DFT results

DD-r2SCAN predicts that Cl on O's site next to F on O's site in monoclinic ZrO2 (space group P21/c) (in its lowest form at each charge) (remark: the supercell may bias an open shell's anisotropy; not checked against measurements) has a linear strain dependence of the formation energy under in-plane biaxial tension on (001), defect charge +1, Fermi level pinned at the valence band edge of -202 meV/% and a linear coefficient of E<sub>f</sub>(ε) for uniaxial stress in the [100] direction, ε > 0 in tension, charge state +1, ε<sub>F</sub> at the VBM of 19 meV/%. r2SCAN predicts that a P<sub>O</sub> center in alpha-quartz silica (space group P3<sub>2</sub>21, No. 154) (ground-state configuration in each charge state) (remark: the spin is unsure; the supercell may bias an open shell's anisotropy; not checked against measurements) has a linear strain dependence of the formation energy under in-plane biaxial tension on (001), defect charge +1, Fermi level pinned at the valence band edge of -75 meV/%, a dE_f/dε for uniaxial stress ∥ [100] (ε > 0 in tension, q = +1, E<sub>F</sub> = E<sub>VBM</sub>, min. over orientations) of -80 meV/% and a maximum strain derivative of the defect formation energy over orientations, uniaxial tension along [100], charge state +1, Fermi level at the VBM of -2 meV/%. DD-r2SCAN gives the (F<sub>O</sub>–N<sub>i</sub>) defect complex in monoclinic hafnia (space group P2<sub>1</sub>/c, No. 14) (ground-state configuration in each charge state) (remark: the pair may not be bound; the supercell may bias an open shell's anisotropy; not checked against measurements) a linear strain dependence of the formation energy under in-plane biaxial tension on (001), defect charge +3, Fermi level pinned at the valence band edge of -86 meV/% and a linear coefficient of E<sub>f</sub>(ε) for uniaxial stress in the [100] direction, ε > 0 in tension, charge state +3, ε<sub>F</sub> at the VBM of 39 meV/%. HSE06 predicts that the (F<sub>O</sub>–F<sub>i</sub>) defect complex in cubic indium(III) oxide (ground-state configuration in each charge state) (remark: the supercell may bias an open shell's anisotropy; not checked against measurements) has a lower bound over defect orientations of the formation energy change per unit tensile biaxial strain in the (001) plane, charge +1, Fermi level at VBM of -128 meV/%, a maximum dE_f/dε over defect orientations for biaxial tensile strain in the (001) plane, q = +1, E<sub>F</sub> at the VBM of -87 meV/%, a dE_f/dε for uniaxial stress ∥ [110] (ε > 0 in tension, q = +1, E<sub>F</sub> = E<sub>VBM</sub>, min. over orientations) of -85 meV/% and a maximum strain derivative of the defect formation energy over orientations, uniaxial tension along [110], charge state +1, Fermi level at the VBM of -1 meV/%. r2SCAN predicts that the (F<sub>O</sub>–N<sub>O</sub>) defect complex in corundum (aluminum oxide) (ground-state configuration in each charge state) (remark: the supercell may bias an open shell's anisotropy; not checked against measurements) has a linear strain dependence of the formation energy under in-plane biaxial tension on (001), defect charge +1, Fermi level pinned at the valence band edge of -20 meV/%, a dE_f/dε for uniaxial stress ∥ [100] (ε > 0 in tension, q = +1, E<sub>F</sub> = E<sub>VBM</sub>, min. over orientations) of -52 meV/% and a maximum strain derivative of the defect formation energy over orientations, uniaxial tension along [100], charge state +1, Fermi level at the VBM of 19 meV/%. HSE06 gives the (V<sub>Si</sub>–O<sub>i</sub>) defect complex in beta-silicon nitride (space group P6<sub>3</sub>/m, No. 176) (ground-state configuration in each charge state) (remark: the supercell may bias an open shell's anisotropy; not checked against measurements) a linear strain dependence of the formation energy under in-plane biaxial tension on (001), defect charge -3, Fermi level pinned at the valence band edge of -138 meV/%, a dE_f/dε for uniaxial stress ∥ [100] (ε > 0 in tension, q = -3, E<sub>F</sub> = E<sub>VBM</sub>, min. over orientations) of -78 meV/% and a maximum strain derivative of the defect formation energy over orientations, uniaxial tension along [100], charge state -3, Fermi level at the VBM of 3 meV/%. HSE06 gives the (Al<sub>Ga</sub>–F<sub>i</sub>) defect complex in InGaZnO<sub>4</sub> (IGZO) (space group P2/m, No. 10) (no cation disorder, lowest-energy defect geometry at each charge) (remark: the supercell may bias an open shell's anisotropy; not checked against measurements) a strain derivative of the formation energy in charge state 0 under tensile biaxial strain in the (001) plane of -192 meV/% and a ∂E<sub>form</sub>/∂ε for [100] uniaxial loading with free lateral relaxation, tensile strain positive, charge 0 of -56 meV/%. r2SCAN gives a Tc<sub>Mg</sub> center in B1 magnesium oxide (ground-state configuration in each charge state) (remark: the supercell may bias an open shell's anisotropy; not checked against measurements) a min. slope of formation energy vs. (001) biaxial tensile strain across orientational variants of the defect, charge 0 of -56 meV/%, a (dE_f/dε_∥)_max over orientations, (001) biaxial strain, tension positive, q = 0 of -24 meV/%, a minimum ∂E<sub>form</sub>/∂ε over orientations, uniaxial tension along [110] with lateral relaxation, charge state 0 of -27 meV/% and a strain derivative of the defect formation energy for uniaxial stress along [110] (tensile strain positive), charge state 0, maximum over defect orientations of -12 meV/%. DD-r2SCAN predicts that the (N<sub>O</sub>–Ti<sub>Ga</sub>) defect complex in beta-gallium(III) oxide (ground-state configuration in each charge state) (remark: the pair may not be bound; the supercell may bias an open shell's anisotropy; not checked against measurements) has a linear strain dependence of the formation energy under in-plane biaxial tension on (001), defect charge +1, Fermi level pinned at the valence band edge of -85 meV/% and a linear coefficient of E<sub>f</sub>(ε) for uniaxial stress in the [100] direction, ε > 0 in tension, charge state +1, ε<sub>F</sub> at the VBM of -30 meV/%. r2SCAN gives the (C<sub>O</sub>–Si<sub>Hf</sub>) defect complex in HfZrO<sub>4</sub> (HZO) (space group Pc, No. 7) (chemically ordered alloy, most stable configuration at every charge state) (remark: the supercell may bias an open shell's anisotropy; not checked against measurements) a linear strain dependence of the formation energy under in-plane biaxial tension on (001), defect charge +1, Fermi level pinned at the valence band edge of -15 meV/% and a linear coefficient of E<sub>f</sub>(ε) for uniaxial stress in the [100] direction, ε > 0 in tension, charge state +1, ε<sub>F</sub> at the VBM of -16 meV/%. HSEsol gives a Ti<sub>Sn</sub> center in cassiterite (tin dioxide) (ground-state configuration in each charge state) (remark: the supercell may bias an open shell's anisotropy; not checked against measurements) a linear strain dependence of the formation energy under in-plane biaxial tension on (001), defect charge +1, Fermi level pinned at the valence band edge of 46 meV/% and a linear coefficient of E<sub>f</sub>(ε) for uniaxial stress in the [100] direction, ε > 0 in tension, charge state +1, ε<sub>F</sub> at the VBM of 9 meV/%.